{"formula": "PbSrTiZrO₆", "sg": "F-43m, No. 216", "xc": "SevenNet-l3i5 (machine-learned potential)", "wavenumber of the lowest-lying optical phonon at the Brillouin zone centre (negative if imaginary) [1/cm]": -136.2}
{"formula": "WMo3", "sg": "Cmmm", "xc": "EAM (force field)", "wavenumber of the lowest-lying optical phonon at the Brillouin zone centre (negative if imaginary) [1/cm]": 100.2}
{"formula": "ordered GaTe₀.₅Se₀.₅", "sg": "R3m, No. 160", "case": "-2.4% (0001) biaxial strain", "xc": "PET-OMAD-S+D3(BJ) (machine-learned potential)", "wavenumber of the lowest-lying optical phonon at the Brillouin zone centre (negative if imaginary) [1/cm]": 40.61}
{"formula": "MnCo₂Pd", "sg": "P4mm, No. 99", "xc": "PET-OMat-S (machine-learned potential)", "wavenumber of the lowest-lying optical phonon at the Brillouin zone centre (negative if imaginary) [1/cm]": 110.5}